Simulation summary

compound  symmetry  method  result
delafossite copper indium oxide  -  PBE  net magnetic moment μ 0.00 μB per atom
Li2NiBN  P4/nmm  PBE  formation energy per atom -0.56 eV/atom